{"compound": "SnCuLu", "space_group": "P63/mmc, #194", "method": "PBEsol+D3(BJ)", "remark": "doubtful: it includes the strain energy of another functional's geometry", "heat of formation [eV/atom]": -0.54}
{"compound": "CoTi5", "space_group": "P4/mmm, #123", "method": "r²SCAN+rVV10", "heat of formation [eV/atom]": -0.10}
{"compound": "SrMgNF", "space_group": "R3m, #160", "method": "DFT (LDA)", "remark": "doubtful: it relaxed to a cell whose proportions differ from the given one's by over 8%", "heat of formation [eV/atom]": -2.10}
{"compound": "FeLaBa2O6", "space_group": "Fm-3m, #225", "method": "AM05", "remark": "not the ground state; doubtful: it includes the strain energy of another functional's geometry", "heat of formation [eV/atom]": -2.59}
{"compound": "PtNiAl2", "space_group": "Cm", "method": "hybrid DFT (HSE06)", "remark": "doubtful: it includes the strain energy of another functional's geometry", "heat of formation [eV/atom]": -0.89}
{"compound": "Cd5ZnO6", "space_group": "P31m, #157", "method": "SevenNet-0+D3(BJ) (machine-learned potential)", "heat of formation [eV/atom]": -1.11}
{"compound": "Cu3Sc3SiSe8", "space_group": "P-4", "method": "r²SCAN+SOC", "heat of formation [eV/atom]": -1.00}
{"compound": "Sc2Si3", "space_group": "Imm2, #44", "method": "DFT (r2SCAN)", "heat of formation [eV/atom]": -0.56}